DFT results

We ran r²SCAN+rVV10 on the etch step (*O)SiF3 + CH3F(g) → *OCH3 + SiF4(g) (CH3F breaking the last Si-O back bond; once the site has reacted with 2 HF) on (101) surface of α-cristobalite SiO₂ with 4.9 F/nm² (in-plane supercell area: 1.63 nm2) and found that its r(O–C) for the newly formed bond, product is 1.45 Å.